RuSi (ruthenium monosilicide) (Pm-3m, No. 221), interstitial Ge (Ge<sub>i</sub>) diffusion
functional: DFT-r2SCAN
remark: not checked against measurements
in-plane migration barrier, (100) plane: 0.84 eV
E<sub>m</sub> (3D): 0.85 eV
highest saddle-point energy along the Ge diffusion path relative to bulk Ge: 8.53 eV
energy of the true interstitial relative to the lowest-energy configuration, in which it occupies a host site: 0.54 eV
interstitial migration energy E<sub>m</sub> along a path that never takes a substitutional site: 0.40 eV

diffusion of the N vacancy along the Σ3 (111)[1-10] symmetric tilt grain boundary in rock-salt TiN
functional: DFT-PBEsol
remark: not checked against measurements
migration energy along [1-10]: 3.21 eV
migration energy along [11-2]: 3.21 eV
minimum migration barrier over directions, relative to the bulk value: -0.50 eV
migration barrier in the easiest direction minus the bulk's, plus the segregation energy: -0.55 eV

MoSi2 (I4/mmm), La migration by the vacancy mechanism, on Si's site, paired with a vacancy of Si
functional: DFT-r2SCAN
remark: not checked against measurements; activation energies built on it missed their lab check
in-plane migration barrier, (001) plane: 1.94 eV
upper bound on the migration barrier for three-dimensional diffusion: 3.06 eV
energy of the highest solute–vacancy exchange transition state above the lowest-energy solute–vacancy pair: 0.12 eV

Ti<sub>2</sub>AlN (titanium aluminum nitride) (P6<sub>3</sub>/mmc, No. 194), Be diffusion by exchange with a vacancy, substitutional on the Al site, paired with V_Al
functional: PBEsol on r2SCAN geometries
remark: not checked against measurements; activation energies built on it missed their lab check
in-plane migration barrier, (001) plane: 0.79 eV
energy of the highest solute–vacancy exchange transition state above the lowest-energy solute–vacancy pair: 0.73 eV

HfC (hafnium carbide) (Fm-3m, No. 225), interstitial Al (Al<sub>i</sub>) diffusion
functional: RPBE on r2SCAN geometries
remark: not checked against measurements
E<sub>m</sub> (3D): 2.08 eV
highest saddle-point energy along the Al diffusion path relative to bulk Al: 8.26 eV

Ta<sub>2</sub>AlC (tantalum aluminum carbide) (P6<sub>3</sub>/mmc, No. 194), interstitial Pd (Pd<sub>i</sub>) diffusion
functional: optB86b-vdW on r2SCAN geometries
remark: not checked against measurements
in-plane migration barrier, (001) plane: 0.62 eV
highest saddle-point energy along the Pd diffusion path relative to bulk Pd: 0.94 eV

MoC (P-6m2), Cr migration by the interstitial mechanism
functional: RPBE on r2SCAN geometries
remark: not checked against measurements
in-plane migration barrier, (001) plane: 1.53 eV
upper bound on the migration barrier for three-dimensional diffusion: 2.86 eV
highest saddle-point energy along the Cr diffusion path relative to bulk Cr: 7.85 eV

diffusion of the pair of substitutional Al and a vacancy on Co sites along the Σ11 (113)[1-10] symmetric tilt grain boundary in fluorite CoSi2
functional: RPBE
remark: not checked against measurements; the defect's lowest form includes an antisite, and might come apart; a path might leave an antisite behind; may depend on the cell's width; a lower path may exist
migration energy along [1-10]: 3.21 eV
migration energy along [33-2]: 3.21 eV
minimum migration barrier over directions, relative to the bulk value: 0.87 eV
migration barrier in the easiest direction minus the bulk's, plus the segregation energy: -0.89 eV

Zr (zirconium) (P6<sub>3</sub>/mmc, No. 194), interstitial Mn (Mn<sub>i</sub>) diffusion
functional: RPBE on r2SCAN geometries
remark: not checked against measurements; activation energies built on it missed their lab check
migration energy along [001]: 0.28 eV
E<sub>m</sub> (3D): 0.34 eV